Calculated properties

r2SCAN+rVV10 run on SnWSSe₃ (P3m1) (remark: without LO-TO splitting) finished: highest Γ-point phonon frequency = 366 cm⁻¹
rigid-ion Morse (force field) run on CoSnO₃ (cobalt metastannate) (R-3) (remark: without LO-TO splitting) finished: highest Γ-point phonon frequency = 744 cm⁻¹
r2SCAN+rVV10 run on WMo₂Se₂Te₄ (P-6m2), -3% biaxial strain in the (0001) plane (remark: without LO-TO splitting) finished: highest Γ-point phonon frequency = 304 cm⁻¹
r2SCAN+D3(BJ) run on InSbSSe₂ (P3m1), +1.5% shear strain between [11-20] and [1-100] (remark: without LO-TO splitting) finished: highest Γ-point phonon frequency = 233 cm⁻¹
PBEsol run on TiSiO₄ (titanium orthosilicate) (Cmmm), +3% shear strain between [010] and [001] (remark: without LO-TO splitting) finished: highest Γ-point phonon frequency = 849 cm⁻¹
PET-OMat-S+D3(BJ) (machine-learned potential) run on CsBaAs (P4/nmm) (remark: without LO-TO splitting) finished: highest Γ-point phonon frequency = 118 cm⁻¹
r2SCAN run on KC₂O₂ (C2/m), on the lattice of RbC2O2 (remark: doubtful: it relaxed to a cell whose proportions differ from the given one's by over 8%; without LO-TO splitting) finished: highest Γ-point phonon frequency = 1783 cm⁻¹
PET-MAD-S 1.6 (machine-learned potential) run on WMo₂ (P-1), +3% biaxial strain in the (010) plane (remark: without LO-TO splitting) finished: highest Γ-point phonon frequency = 212 cm⁻¹